First-principles data

Task: estimate the rev-vdW-DF2 result for SiH2I adsorbed on Si-terminated NiSi2(111) precovered with 15.6 Ni per nm² (1.15 nm² cell).
Answer: minimum bond length from adsorbed-species silicon to surface nickel 2.31 Å, shortest Si(adsorbate)–Si(surface) bond length 2.92 Å, minimum bond length from adsorbed-species hydrogen to surface nickel 1.68 Å, minimum bond length from adsorbed-species iodine to surface nickel 2.59 Å, d(Si–H) in the adsorbate 1.62 Å and d(Si–I) in the adsorbate 2.60 Å